| Crystal | System | Functional | Remark | Dissociation energy at 0 K [eV] |
|---|---|---|---|---|
| gas-phase dissociation Ti(NMe2)(OH)3⁺ → Ti(NMe2)(OH)2⁺ + OH | - | ωB97M-V//ωB97X-D3(BJ) | not checked against measurements | 3.60 |
| gas-phase dissociation Ru(C6H6)(chd)⁺ → Ru(C6H6) + chd⁺ | chd: 1,3-cyclohexadiene | ωB97M-V//ωB97X-D3(BJ) | not checked against measurements; the double hybrid and the other functionals disagree | 5.15 |
| gas-phase dissociation HfCpF⁻ → HfCp⁻ + F | - | ωB97M-V//ωB97X-D3(BJ) | not checked against measurements | 7.23 |
| gas-phase dissociation RhI4⁺ (rearranged) → RhI3⁺ (rearranged) + I | - | ωB97M-V//ωB97X-D3(BJ) | not checked against measurements; unsure, as CCSD(T) disagrees; a ground state's spin is unsure | 1.61 |
| gas-phase dissociation FeCp(OH)⁻ → Fe(OH)⁻ + Cp | - | ωB97M-V//ωB97X-D3(BJ) | not checked against measurements | 3.10 |
| fragmentation of gas-phase WF3(OH)⁺ to OH⁺ and neutral WF3 | - | ωB97M-V//ωB97X-D3(BJ) | not checked against measurements; a ground state's spin is unsure | 9.24 |
| InCl(AsH3)⁺ → Cl⁺ + In(AsH3) in the gas phase | - | ωB97M-V//ωB97X-D3(BJ) | not checked against measurements | 9.18 |
| gas-phase reaction YOF⁻ → YO + F⁻ | - | ωB97M-V//ωB97X-D3(BJ) | not checked against measurements | 3.79 |
| gas-phase dissociation Ta(NtBu)(NEtMe)⁻ → Ta(NEtMe)⁻ + NtBu | - | ωB97M-V//ωB97X-D3(BJ) | not checked against measurements | 6.33 |
| the gas-phase dissociation GaMe2(SiCl3)⁺ → GaMe2⁺ + SiCl3 | - | ωB97M-V//ωB97X-D3(BJ) | not checked against measurements | 0.52 |
| breakup of the free negative ion SiF(NCO)⁻ into Si(NCO)⁻ and F fragments | - | ωB97M-V//ωB97X-D3(BJ) | not checked against measurements | 5.93 |
| gas-phase dissociation Cu(NEtMe)⁺ → Cu⁺ + NEtMe | - | ωB97M-V//ωB97X-D3(BJ) | not checked against measurements | 3.00 |